Simulation summary

[MACE-MPA-0+D3(BJ) (machine-learned potential)] Rb2MgFeH6 in P-3m1: lowest optical phonon frequency at Γ (imaginary shown as negative) = 67.88 cm⁻¹
[r2SCAN+D3(BJ)] indium aluminum selenide InAlSe3 in R3m, #160: lowest optical phonon frequency at Γ (imaginary shown as negative) = 37.23 cm⁻¹
[MACE-MPA-0 (machine-learned potential)] Y4CuZn2Ga in R-3m: lowest optical phonon frequency at Γ (imaginary shown as negative) = 64.01 cm⁻¹
[r2SCAN meta-GGA] intermetallic Pd3NiZn2 in Cmmm, #65 (remark: doubtful): lowest optical phonon frequency at Γ (imaginary shown as negative) = -264.1 cm⁻¹
[PET-OMat-S (machine-learned potential)] LaVN2 in P3121: lowest optical phonon frequency at Γ (imaginary shown as negative) = 103.6 cm⁻¹
[PET-OMat-S (machine-learned potential)] intermetallic Zr2Pt2GaBi in I-42d, #122: lowest optical phonon frequency at Γ (imaginary shown as negative) = 81.53 cm⁻¹
[DFT (PBEsol)] BaMoO6Sb in P312, #149: lowest optical phonon frequency at Γ (imaginary shown as negative) = 82.42 cm⁻¹
[DFT (PBEsol)] Ti2VIr3 in P4/mmm: lowest optical phonon frequency at Γ (imaginary shown as negative) = 60.61 cm⁻¹
[PET-OMat-S (machine-learned potential)] platinum boride Pt2B in Pnnm, #58: lowest optical phonon frequency at Γ (imaginary shown as negative) = 73.40 cm⁻¹
[MACE-MPA-0 (machine-learned potential)] CrMn2C in Cmcm: lowest optical phonon frequency at Γ (imaginary shown as negative) = 107.9 cm⁻¹
[PET-MAD-S 1.6+D3(BJ) (machine-learned potential)] zirconium platinum silicide ZrPtSi in P-62m, #189: lowest optical phonon frequency at Γ (imaginary shown as negative) = 73.10 cm⁻¹
[SevenNet-0 (machine-learned potential)] Mg4Pt2GaGe in P-6m2: lowest optical phonon frequency at Γ (imaginary shown as negative) = 52.31 cm⁻¹
[EAM (force field)] intermetallic PtAg2Cu4 in R3m, #160: lowest optical phonon frequency at Γ (imaginary shown as negative) = 32.86 cm⁻¹
[DFT (PBEsol)] intermetallic Co3Sn4 in R-3m, #166: lowest optical phonon frequency at Γ (imaginary shown as negative) = 101.9 cm⁻¹
[SevenNet-0+D3(BJ) (machine-learned potential)] Tl2O2ClBr in Pmm2: lowest optical phonon frequency at Γ (imaginary shown as negative) = 23.19 cm⁻¹
[DFT (PBEsol)] HfNbTi2O8 in Cmmm: lowest optical phonon frequency at Γ (imaginary shown as negative) = 66.13 cm⁻¹
[DFT (PBEsol)] intermetallic AgAuSn in F-43m, #216: lowest optical phonon frequency at Γ (imaginary shown as negative) = 110.9 cm⁻¹
[DFT (PBEsol)] CsZnInP2 in C2/m: lowest optical phonon frequency at Γ (imaginary shown as negative) = 36.91 cm⁻¹
[PET-OMat-S (machine-learned potential)] CaGa2N4Si in I-42m, #121: lowest optical phonon frequency at Γ (imaginary shown as negative) = 184.6 cm⁻¹
[SevenNet-0 (machine-learned potential)] rubidium nickel antimonide Rb2NiSb2 in Cmcm, #63: lowest optical phonon frequency at Γ (imaginary shown as negative) = -28.82 cm⁻¹
[BEEF-vdW] BrPoRh in C2/m, #12: lowest optical phonon frequency at Γ (imaginary shown as negative) = 60.41 cm⁻¹
[PET-OMat-S (machine-learned potential)] CoPdNi in C2/m: lowest optical phonon frequency at Γ (imaginary shown as negative) = 114.8 cm⁻¹
[MACE-MPA-0 (machine-learned potential)] Mn4FeAl5 in P4/mmm: lowest optical phonon frequency at Γ (imaginary shown as negative) = 90.67 cm⁻¹
[SevenNet-0 (machine-learned potential)] Mg2Pt3Al in Cmmm: lowest optical phonon frequency at Γ (imaginary shown as negative) = 61.94 cm⁻¹